- Ru2Al3 (space group I4/mmm), Be migration by the vacancy mechanism, on Ru's site, paired with a vacancy of Ru: r2SCAN magnetic moment of the beryllium atom in the minimum-energy configuration 0 μ_B, ground-state relaxation volume -2.1 Å^3, shortest Be-Al distance in the lowest-energy state 2.53 angstrom, shortest Be-Ru distance in the lowest-energy state 2.69 angstrom
- an extra Be atom in amorphous Ru70Ta30, relaxed from the largest voids, mean over sites: r2SCAN (remark: a learned potential made the glass) magnetic moment of Be at rest (not at a saddle point) 0 μ_B, equilibrium distance between Be and the closest atom 2.23 angstrom